Simulation summary

* Sn2Mg2GeO8 (C2/m, No. 12), Va_O× center (next to 3 Mg and 1 Sn), 26-atom host supercell, chemical potentials taken from the elemental phases: HSE06 E_form 4.05 eV
* IrRh2In3 (Cmmm), (010) surface, 13.1 Å film: r²SCAN+SOC (remark: doubtful: it includes the strain energy of another functional's geometry) surface energy γ 1.35 J/m²
* Ga2MgTe4 (I-42m, No. 121): PBEsol CBM effective mass 0.09 m_0
* In5Sr (F-43m, No. 216), Va_Sr× center, 24-atom supercell, In-rich conditions: PBEsol E_form 1.09 eV